DFT results

Calculations on the reaction Ru(PhEt)(Et-chd) → Ru(PhEt)* + Et-chd (Ru(PhEt)(Et-chd) = (1-ethyl-1,4-cyclohexadiene)(ethylbenzene)ruthenium) at a full inhibitor layer of acetic acid (bound by AcOH + OH* → C2H3O2* + H2O; 3.4 per nm²), less one molecule per cell, on amorphous SiO2 with 4.1 OH per 100 Å² of surface (1.45 nm² cell, gas at 10 Pa) with transition-state theory on rev-vdW-DF2//r2SCAN+rVV10 (remark: not checked against measurements; crowded by its periodic images; from a constrained structure, not a true saddle; one patch of a glass that a learned potential made; the constraint may raise the top; the separated products may be too high; the slab has a lower form; the true top may be higher; with estimated vibrations) yield a log10 of the site-normalized net reaction rate in s⁻¹ at 150 °C, with competing channels neglected of -25.6, a log10 of the site-normalized net reaction rate in s⁻¹ at 250 °C, with competing channels neglected of -21.1 and a log10 of the site-normalized net reaction rate in s⁻¹ at 350 °C, with competing channels neglected of -18.0. With DFT-r2SCAN, we obtain for Li2Rh3B2 in Pbam, orthorhombic (r2SCAN structure, axes c < a < b) a specific Sharvin conductance, (111) plane of 0.364 ×10¹⁵ S/m². Calculations on interstitial hydrogen in amorphous InGaZnO4 (charge -1, with H bonded to Zn at 1.62 Å, In at 1.99 Å, and 2.59 Å from the nearest O) with DFT-r2SCAN (remark: a learned potential made the glass; this method's wavenumbers just missed their lab check) yield a wavenumber of the stiffest harmonic H mode of 1578 cm⁻¹ and a Bader charge of H of -0.44 e. With rev-vdW-DF2, we obtain for CH3OH(ads) on NbSi2(10-12) with Si termination a closest O(ads)–Nb(surf) contact of 2.39 Å, a r(C–H) within the adsorbate of 1.10 Å, a r(C–O) within the adsorbate of 1.45 Å and a r(O–H) within the adsorbate of 0.98 Å. With RPBE on r2SCAN geometries, we obtain for a substitutional Al impurity (Al_Ir) in Ir in Fm-3m, cubic (remark: not checked against measurements) a heat of solution of Al from bulk aluminum of -1.59 eV. Calculations on CO/a-Al2O3 (7.2 F nm⁻²) (coverage 0.90 per nm², intact) with r2SCAN+rVV10 (remark: one small patch, and a learned potential made the glass; the surface is metastable, as it has a lower form) yield a shortest bond length between an C atom of the adsorbate and an Al atom of the surface of 2.22 Å and a largest Δd(C-O) on adsorption of -0.008 Å. Calculations on an O atom (bonded to 1 In and 2 Ga at 1.81 to 2.13 Å) in amorphous indium gallium zinc oxide with an atomic ratio of In:Ga:Zn = 1:1:2 (defect-free, quenched sample 2) with r2SCAN with semicore states (remark: such values missed their lab check; a learned potential made the glass) yield a C_Q (e²qQ/h) of ¹⁷O of 6.13 MHz. Calculations on a top Cu atom (originally bonded to 4 Cl) carrying 2 OCH3 (the surface has 2 Cl fewer) on (001) surface of CuCl2 (1.67 nm² cell) with r2SCAN+rVV10 (remark: a lower magnetic state may exist; a state may be metastable) yield a Bader charge of the Cu atom of 1.10 e, a total ligand charge from Bader analysis of -1.04 e, a displacement of the Cu atom toward the vacuum of 0.30 Å, a bond length from the Cu atom to its nearest bonded surface atom of 2.30 Å and a remaining surface coordination of the Cu atom, ligands excluded of 2.